Computed values

[DD-PBE0 on HSE06 geometries] hexagonal La2O3 (P-3m1, #164), complex formed by a H interstitial defect and a H interstitial defect (H_i–H_i), charge -1, spin 1/2, about C2 symmetry, nucleus: La with 7 O at 2.35 to 2.74 Å, 4.8 Å from the atom with the most spin, mean of 2 alike (remark: this charge is never the stable one; the isotropic part lacks core polarization): isotropic ¹³⁹La hyperfine coupling a = 22.2 MHz, axial ¹³⁹La hyperfine coupling b (A∥ = a + 2b) = 3.56 MHz